crystal  space group  system  method  result
RuPdGa2  P4/mmm  -  GGA-PBEsol  density of states N(E) averaged over approximately EF ± 0.2 eV 0.253 states/eV per atom; mean Fermi velocity ⟨vF⟩ 7.310 10⁵ m/s; G_Hill 70.22 GPa; E_VRH 187.8 GPa; elastic constant C11 280.1 GPa; elastic constant C12 160.4 GPa
ScNi2P2  I4/mmm  -  mTASK  density of states N(E) averaged over approximately EF ± 0.2 eV 0.247 states/eV per atom
PtPdSe4  C2/m  2D sheet, 2 layers  rVV10  density of states N(E) averaged over approximately EF ± 0.2 eV 0.324 states/eV per atom
La4RuZn2  C2/m  -  v2-sregTM  density of states N(E) averaged over approximately EF ± 0.2 eV 0.898 states/eV per atom